(101) VPd₆In surface in P4/mmm, top layer Pd, then PdIn
functional: DFT-r2SCAN
work function: 4.35 eV

(001) Sr₁₃Al₆Si₈O surface in C2/m, top layer half a layer of SrO, then Si
functional: DFT-r2SCAN
tensile surface stress averaged over directions: 0.7 N/m